We ran DFT-HSE06 on Ta3VO10 in Pm and found that its calculated bandgap energy is 2.96 eV.
We ran DFT-PBE on CSi₃ in P3m1, no. 156 (+1.8% shear deformation between [0001] and [11̄00]) and found that its calculated bandgap energy is 0.00 eV.
We ran PBE0 on SnGeSi2O8 in P3m1 and found that its calculated bandgap energy is 5.29 eV.
When CdHg₂Te₃ in P3m1, no. 156 is calculated with DFT-HSE06 (remark: doubtful: differences from other cells or methods may come from unequal k-meshes, smearings or other settings), the calculated bandgap energy is 0.37 eV.